## Ge-I, (001) surface, H-terminated 7.1 Å slab
r2SCAN results
ionization potential (IP): 5.1 eV

## Li2ZnGeO4 [C2/m], (010) surface, 4.4 Å film
MACE-MPA-0 (machine-learned potential) results
surface energy per unit area: 1.2 J/m2